r²SCAN+rVV10 run on film of trigonal ZrS2(0001) on trigonal Ag2BaS2(0001) finished: work of separation = 0.470 J/m², shortest distance across = 2.76 Å, interface dipole = 0.181 eV
r²SCAN+rVV10 run on R-3m RbTmS2(10-14) on I-42d CuInSe2(110) finished: work of separation = 0.568 J/m², shortest distance across = 2.29 Å, interface dipole = -1.52 eV
r²SCAN+rVV10 run on film of rhombohedral Y2C(0001) on InSe(0001) [P6_3/mmc] (remark: this method failed a lab check: work of separation) finished: work of separation = 1.94 J/m²
r²SCAN+rVV10 run on film of fcc Ni(100) on orthorhombic CaTiO3(010) (remark: this method failed a lab check: work of separation) finished: work of separation = 2.07 J/m²
r²SCAN+rVV10 run on film of cubic PbTe(100) on cubic ScN(100) finished: work of separation = 0.561 J/m², shortest distance across = 3.27 Å, interface dipole = 0.229 eV
r²SCAN+rVV10 run on Fm-3m PtSn2(111) on Fd-3m LuRh2(111) finished: work of separation = 2.42 J/m², shortest distance across = 2.54 Å, contact potential = 0.487 eV
r²SCAN+rVV10 run on Ru(0001)/LiCl(001) (rock salt type) interface (remark: this method failed a lab check: a work of adhesion's change between two substrates) finished: work of separation = 0.520 J/m², work of adhesion (at most twice the metal's surface energy) = 0.517 J/m², contact angle = 147 degrees
r²SCAN+rVV10 run on film of B1 NaI(100) on pyrite-type RuTe2(100) finished: work of separation = 0.418 J/m², shortest distance across = 3.04 Å, interface dipole = -0.917 eV
r²SCAN+rVV10 run on film of tetragonal CuAlS2(101) on trigonal BaMg2Bi2(0001), coincidence cell 2 finished: work of separation = 0.658 J/m², shortest distance across = 2.41 Å, interface dipole = 1.45 eV
r²SCAN+rVV10 run on film of D022 NbGa3(112) on monoclinic ScTaO4(110), coincidence cell 3 (remark: this method failed a lab check: work of separation) finished: work of separation = 0.933 J/m²
r²SCAN+rVV10 run on film of tetragonal CuGaS2(110) on rhombohedral NaTmS2(10-14) finished: work of separation = 0.737 J/m², shortest distance across = 2.35 Å, interface dipole = 1.59 eV
r²SCAN+rVV10 run on film of cubic NbN(100) on trirutile MgSb2O6(100) (remark: this method failed a lab check: work of separation) finished: work of separation = 2.85 J/m²
r²SCAN+rVV10 run on film of face-centered cubic Ag(111) on cubic CaO(100) (remark: this method failed a lab check: work of separation) finished: work of separation = 0.737 J/m²
r²SCAN+rVV10 run on Pt(001)/Si-terminated La2SiO5(010) (X1 oxyorthosilicate type) interface (remark: this method failed a lab check: a work of adhesion's change between two substrates) finished: work of separation = 1.07 J/m², work of adhesion (at most twice the metal's surface energy) = 1.07 J/m², contact angle = 125 degrees
r²SCAN+rVV10 run on P4/nmm ThOSe(001) on P63/mmc MoSe2(0001), fit 2 finished: work of separation = 0.298 J/m², shortest distance across = 3.63 Å, interface dipole = 0.0752 eV
r²SCAN+rVV10 run on film of cubic ScPd3(110) on tetragonal AlInP2(100) [zincblende (110)], coincidence cell 4 (remark: this method failed a lab check: work of separation) finished: work of separation = 2.45 J/m²